DFT results

sulvanite-type Cu3TaSe4 by r²SCAN → volume 22.7 Å³/atom
tetragonal CaMg2Al2N4 (P4/m, tetragonal) by PBE → volume 12.1 Å³/atom
cubic RhPS (P2_13, cubic) by r²SCAN → electronic permittivity by r2SCAN 15.60
orthorhombic Ba2Al5 (Cmcm, orthorhombic) by r²SCAN → volume 28.5 Å³/atom
monoclinic LiFeP2S6 (C2, monoclinic) by r²SCAN+rVV10 → computed band gap 0.79 eV
hexagonal Mg3Ti2B10 (P6/mmm, hexagonal) by PBE → net magnetic moment 0.00 μB/atom
orthorhombic ordered Sn0.5Ge0.5Se (Pmn2_1, orthorhombic) by r²SCAN+rVV10 → formation energy -0.34 eV/atom
triclinic Mg3Mn5O12 (P1, triclinic) by PBE → formation energy -2.01 eV/atom
Zn2FeO3 (Cmc21) by r²SCAN+U → formation energy -1.59 eV/atom
orthorhombic SrNi2Si (Pmmn, orthorhombic) by r²SCAN → formation energy -0.51 eV/atom
monoclinic Pb2CdTeO6 (P2_1/c, monoclinic) by PBE → formation energy -1.08 eV/atom
magnesioferrite (MgFe2O4) by r²SCAN+U → largest atomic moment 4.03 μB, magnetisation 0.00 T, lead of parallel spins over the best other order -2.3 meV per magnetic atom; vs measured: ordered moment = 3.89 μB (spinel, for Fe, Fe3+ on tetrahedral A site, 14 mol% Mg on A sites, neutron diffraction), saturation magnetisation = 0.145 T (298 K)